Compound & Symmetry & System & Method & Calculated widest gap near the Fermi level [eV] & Calculated gap between filled and empty levels [eV] \\
\hline
CaGe2O5 & Pbam & Ag substituting for Ca, 1 in 4 & DFT-PBEsol & 1.736 & 0.104 \\